Computed values

Q: What does DFT-HSE06 give for Ba3Mg3In2Ga in P-62m (+2% biaxial strain in the (11-20) plane)?
A: The electronic DOS in a window of about ±0.2 eV centered on the Fermi energy is 0.772 states/eV per atom, the strain-induced change in total energy is 3.309 meV/atom and the average in-plane stress (tensile positive) is 0.828 GPa.

Task: estimate the DFT-PBEsol result for Ti2MoNi in P4/mmm.
Answer: electronic DOS in a window of about ±0.2 eV centered on the Fermi energy 0.915 states/eV per atom, average Fermi velocity 2.944 10⁵ m/s, GH 49.33 GPa, E_Hill 135.3 GPa, elastic stiffness coefficient c11 252.0 GPa and elastic stiffness coefficient c12 169.0 GPa